{"compound": "Cu6Ni3Co", "space_group": "C2", "method": "HSE06 hybrid DFT", "remark": "doubtful: it includes the strain energy of another functional's geometry", "energy of mixing from Co2Cu3 and Ni2Cu3 in the Immm structure [meV/atom]": -10.80}